Q: What does PBEsol at r2SCAN's lattice give for P on C's site next to Si on C's site in 4H-SiC [P63mc] (4H polytype, charge +1, Cs symmetry)?
A: The mean distance from Si to 4 Si neighbours (for the defect's Si) is 2.153 Å.

Q: What does transition-state theory with Eckart tunneling on r2SCAN-D4//ωB97X-D3(BJ) give for the reaction of Mo(CH2CHCH2)4 with N2H4 to form Mo(CH2CHCH2)3(NH2NH) and CH3CHCH2 in the gas phase (remark: the same calculation in ωB97M-V missed its lab check on rates)?
A: The log10 of the rate constant in cm³ molecule⁻¹ s⁻¹ (100 °C, high-pressure limit) is -22.9, the log10 of the rate constant in cm³ molecule⁻¹ s⁻¹ (200 °C, high-pressure limit) is -21.1, the log10 of the rate constant in cm³ molecule⁻¹ s⁻¹ (300 °C, high-pressure limit) is -19.9 and the log10 of the rate constant in cm³ molecule⁻¹ s⁻¹ (400 °C, high-pressure limit) is -19.0.

Task: estimate the r2SCAN on HSE06 geometries result for Nb_Hf–La_Hf in monoclinic HfO2 (charge -1, spin 1/2, about C1 symmetry, nucleus: O with 1 Hf at 2.01 Å, 1 Nb at 2.02 Å and 1 La at 2.39 Å, 2.02 Å from the atom with the most spin) (remark: in a test radical the isotropic part was over 25% off the all-electron value).
Answer: isotropic ¹⁷O hyperfine coupling a -0.64 MHz and axial ¹⁷O hyperfine coupling b (A∥ = a + 2b) -4.56 MHz

Task: estimate the HSE06 on r2SCAN+rVV10 geometries result for wurtzite AlN with Zn on 4.17% of the cation sites and O on 4.17% of the anion sites (stress-free, one quasi-random Al46Zn2N46O2 cell, uniform polarization reversal through the layered hexagonal structure).
Answer: computed band gap (at the transition state) 4.47 eV

Q: What does LAK + defect scattering theory give for interstitial O next to a vacancy of Al in Al3Ir [P63/mmc] (vacancy on the 2b Al site) (remark: not checked against measurements; the lattice has imaginary phonons in one or more functionals; may not be converged with the cell's size; less reliable, as a host atom has left its site; may depend on the cell's size)?
A: The residual resistivity in the dilute limit (averaged over directions) is 40.0 μΩ cm per at.%.

Task: estimate the r²SCAN result for C at a vacancy trap on the N sublattice of Nb2N [#162] (lowest-energy N site, C with 6 Nb neighbours, incl. vacancy formation energy, μ(C) from diamond, μ(N) from elemental N) (remark: not checked against measurements).
Answer: solution energy (without zero-point energy) 1.08 eV

Task: estimate the r²SCAN result for In2O3 (cubic, Ia-3) with a substitutional As content of 9.5×10²⁰/cm³ (3.12% of In lattice sites) (neutral impurity under periodic boundary conditions, site surrounded by 6 O, site-symmetry group 1, cell held at the undoped r2SCAN lattice, without spin-orbit coupling) (remark: not checked against measurements; another form is close in energy, and other methods may prefer it).
Answer: computed mean energy of the lowest impurity band in the gap (above the valence band edge) 0.06 eV, computed bottom of the lowest impurity band in the gap (above the valence band edge) 0.05 eV, computed top of the lowest impurity band in the gap (above the valence band edge) 0.080 eV, filling of the lowest impurity band in the gap 100 %, share on As of the lowest impurity band in the gap 0.0 % and share on As's neighbors of the lowest impurity band in the gap 25 %

Task: estimate the HSE06+D3(BJ) result for interstitial O near the interface of amorphous Al2O3 on monolayer MoS2 (0.2 Å into the monolayer MoS2 from interface 1, bonded to 1 S at charge 0, bonded to 1 Al + 1 S at charge -2) (remark: one site in one model).
Answer: net spin moment (charge state -2) 0.00 μB, length of the O atom's shortest bond, to S (charge state -2) 1.534 Å and intrinsic atomic orbital (IAO) charge of the O atom (charge state -2) -0.83 e

Task: estimate the ωB97X-D3(BJ) result for the gas-phase insertion pathway from RuCl2(CO)3 + SiF2 to Ru(SiClF2)Cl(CO)3.
Answer: Ru-Cl distance (broken bond, in the product) 3.56 Å, Ru-Cl Mayer bond order (broken bond, in the product) 0.05, Ru-Si distance (new bond in the product) 2.27 Å, Ru-Si Mayer bond order (new bond in the product) 1.08, Si-Cl distance (new bond in the product) 2.03 Å and Si-Cl Mayer bond order (new bond in the product) 1.22

Q: What does HSE give for the Si_Li defect in ferroelectric LiTaO3 [#161] (remark: a less sure level; may be too deep; the host's gap is unsure)?
A: The transition level below conduction band (+3/+2) is 0.42 eV.

Q: What does one-shot HSE06 on r2SCAN+rVV10 orbitals and geometries give for an unsupported 6-cation-layer slab model of the rutile (P42/mnm) TiO2 (110) surface (2×1 cell, bare, doped with 1 N for O and 1 F for O per 38 Å² cell, dopants in the middle layers) (remark: not checked against measurements)?
A: The solution energy (taking up HF and NH3 and giving off H2O) is 1.453 eV per N.

Q: What does r²SCAN give for AlN (P63mc) with Bi on 2.78% of the N sites (1.3×10²¹ cm⁻³) (periodic array of neutral dopants, at the undoped r2SCAN lattice, no spin-orbit coupling) (remark: not checked against measurements)?
A: The computed mean energy of the Bi p level in the gap (above the valence band edge) is 1.93 eV, the computed bottom of the Bi p level in the gap (above the valence band edge) is 1.68 eV, the computed top of the Bi p level in the gap (above the valence band edge) is 2.33 eV, the filling of the Bi p level in the gap is 100 % and the share on Bi of the Bi p level in the gap is 44 %.

Q: What does ωB97M-V/SMD//B3LYP-D4 with no outer waters give for the neutral complex [Ge(C6H4NO2)(OH)3(H2O)] in water (distorted octahedral, singlet, ligand bound by 1 carboxyl O and 1 ring N; ligand, in any protonation state: picolinate)?
A: The HOMO energy is -10.296 eV, the LUMO energy (may be a diffuse state) is -0.148 eV, the continuum solvation energy is -119.5 kJ/mol and the dipole moment is 11.61 D.

Q: What does HSE give for Co on Hf's site in HfSiO4 [I41/amd] (charge 0, spin 5/2, about Cs symmetry, nucleus: O with 1 Si at 1.63 Å, 1 Co at 2.08 Å and 1 Hf at 2.25 Å, 2.08 Å from the atom with the most spin, mean of 2 alike)?
A: The principal ¹⁷O hyperfine value (smallest in size) is -13.2 MHz, the principal ¹⁷O hyperfine value (middle in size) is -15.1 MHz, the principal ¹⁷O hyperfine value (largest in size) is -21.9 MHz and the core-polarization part of the isotropic ¹⁷O hyperfine coupling is 2.60 MHz.

Q: What does r²SCAN give for an In atom (neighbours O at 2.13, 2.16, 2.16, 2.21 and 2.22 Å; H at 1.89 Å; nearest metal In at 3.01 Å; 1.89 Å from the defect) at two interstitial H from a split H2 (charge 0; as one H on metal and a hydroxyl; the metals nearest to either H are In at 1.9 Å, In at 2.1 Å, In at 2.6 Å, In at 2.6 Å and In at 3.1 Å) in amorphous In2O3 (remark: not checked against measurements; a learned potential made the glass; includes a lasting rearrangement of the glass; with the core hole its sign may differ)?
A: The initial-state In 1s binding-energy shift (relative to its element's mean in the defect-free film) is -0.22 eV and the initial-state In 1s binding-energy shift (relative to the same atom without the defect) is -0.35 eV.

Q: What does HSE06 ΔSCF on r2SCAN+rVV10 geometries give for an N atom (in C2H6N; bonded to 2 C, and to Si of the surface) of reacted Sn(NMe2)4 (split into C6H18N3Sn (on Ge and Si) and C2H6N (on Si)) on bare Si0.5Ge0.5(100) slab with surface dimers buckled in a p(2 × 2) pattern (θ = 0.82 nm⁻²) (remark: not checked against measurements; one random arrangement of the alloy; other products may be lower)?
A: The core-level N 1s binding-energy shift (relative to N bonded to 2 C and Sn in gaseous Sn(NMe2)4) is -0.27 eV.